A (101) film of YAuBi2 (about 8 Å thick ({112} on the underlying tetragonal axes), with P for the outermost Bi) was studied in DFT-PBEsol, where its work function φ equals 4.2 eV.
A neutral Mo vacancy (V_{Mo}) (site 1 of 2) in Ta2Mo2S7Te (space group P3m1) (supercell size: 36 atoms, reference: pure elements) was studied in MACE-MPA-0 (machine-learned potential) (remark: doubtful: it includes the strain energy of another functional's geometry), where its defect formation energy equals 5.7 eV.
ScPd4Ga2Al (space group R-3m) was studied in DFT-HSE06 (remark: doubtful: it includes the strain energy of another functional's geometry), where its formation energy equals -1.0 eV per atom.
Within DFT-HSE06, a (11-20)-oriented surface of Mn2Fe2Co (space group R3m) (t_film = 4.8 Å) (remark: doubtful) is found to have a work function φ of 3.9 eV.